Computed values

Cs4Sb3As2P (Cm); DFT (LDA) (remark: doubtful: it includes the strain energy of another functional's geometry); ΔE_mix vs. Cm Cs4Sb3P3 and Cm Cs4Sb3As3: 0.265 meV/atom